Within r2SCAN+rVV10 with HSE06 band edges, a film of hexagonal NbSi2(0001) on trigonal GeO2(10-10) (remark: this method failed a lab check: a barrier's change between two metals on one substrate) is found to have an n-type SBH of 1.33 eV and a p-type SBH of 4.10 eV.